DFT results

Q: What does HSE06 give for V_C near the polar-face nitrided SiO₂–4H-SiC interface (3.2 Å into the 4H-SiC from interface 2, the C face, (000-1), of 4H-SiC against nitrided SiO2, at a site bonded to 4 Si) (remark: one site in one model; the carrier is trapped on other atoms nearby; involves a charge that breaks a bond of the interface's own)?
A: The net spin magnetic moment in charge state 0 is 0.00 μ_B and the d(Si–Si), shortest across the vacancy in the 0 charge state is 3.08 Å.

Q: What does HSE06 give for Se on Si's site next to Se on Si's site in diamond cubic Si [Fd-3m] (in its lowest form at each charge)?
A: The change in charged-state formation energy at E_F = VBM, q = +1, hydrostatic ΔV/V = -1.5% is 95 meV, the change in charged-state formation energy at E_F = VBM, q = +1, hydrostatic ΔV/V = +1.5% is -95 meV, the E_f(ε) − E_f(0) for charge state q = +1 with E_F at the VBM, biaxial strain ε = -2% in the (001) plane, most favorable orientation is 186 meV, the E_f(ε) − E_f(0) for charge state q = +1 with E_F at the VBM, biaxial strain ε = +2% in the (001) plane, most favorable orientation is -65 meV, the formation energy at -1% strain under [110] uniaxial stress relative to the unstrained crystal, charge state +1, energetically most favourable orientation, Fermi level at the valence band maximum is 63 meV and the formation energy at +1% strain under [110] uniaxial stress relative to the unstrained crystal, charge state +1, energetically most favourable orientation, Fermi level at the valence band maximum is -40 meV.